First-principles data

Ag1 Ni5 Te8 (I-4m2) by r2SCAN → lattice constant a 7.689 Å, lattice constant c 10.87 Å
Cd1 Se6 Sn5 (0 1 0) surface (C2/m), 12.5 Å film by PBEsol → electron affinity 4.02 eV
Mg1 Ru6 V5 (0 0 1) surface (Immm), 18.9 Å film by r2SCAN+rVV10 → density of states within about 0.2 eV of the Fermi level 0.911 states/eV per atom
NiVO4 (C2/m) by HISS → largest spin moment on one atom 0.916 μB
Au3 Rh2 Zn4 (10-10) surface (P-3m1), 7.4 Å film by PBEsol → surface energy 1.63 J/m²
Pd1 Sc1, (110) thin film, about 9 Å thick, with Zr for the outermost Sc by r2SCAN → density of states within about 0.2 eV of the Fermi level 0.842 states/eV per atom
SrAuZn3 (I4mm) by PET-OMat-S (machine-learned potential) → shear modulus (Hill average) 16.57 GPa, Young's modulus (Hill average) 45.15 GPa, elastic constant C11 73.02 GPa, elastic constant C12 41.01 GPa, elastic constant C13 46.68 GPa, elastic constant C33 79.48 GPa
Co1 Pt1 (10-10) surface (P-3m1), 9.2 Å film by EAM (force field) → surface energy 2.15 J/m²